Calculated properties

gold indium selenide (AuInSe2) (space group Ibam, No. 72); HSE06; calculated minimum direct band gap: 2.10 eV
sodium hafnium iodide (NaHfI5) (space group C2/m, No. 12); r2SCAN; calculated minimum direct band gap: 2.41 eV
GeSbO3Br (space group R3m); HSE06; calculated minimum direct band gap: 5.41 eV
HfTe2O6 (space group P2_1/c, No. 14); PBE; calculated minimum direct band gap: 3.78 eV
PdCl2 (space group Imma); HSE06; calculated minimum direct band gap: 1.71 eV
K2SO4 (space group Cmc2_1, No. 36); PBE; calculated minimum direct band gap: 4.75 eV
cesium thallium iodide (CsTl4I5) (space group C2/m, No. 12); PBE; calculated minimum direct band gap: 2.60 eV
rubidium sodium cadmium selenide (RbNaCdSe2) (space group P3m1, No. 156); HSE06; calculated minimum direct band gap: 1.64 eV
Pb3O2S (space group I4/mmm, No. 139); HSE06; calculated minimum direct band gap: 0.43 eV
silver fluoride (AgF3) (space group R-3c, No. 167); r2SCANh; calculated minimum direct band gap: 2.05 eV; mass per unit volume: 4.81 g/cm^3
ScHS2 (space group Cmc2_1, No. 36); HSE06; calculated minimum direct band gap: 2.77 eV
lithium hafnium fluoride (Li2HfF6) (space group P-31m, No. 162); r2SCAN0; calculated minimum direct band gap: 11.38 eV; mass per unit volume: 5.29 g/cm^3; energy relative to the most stable decomposition products: -9 meV/atom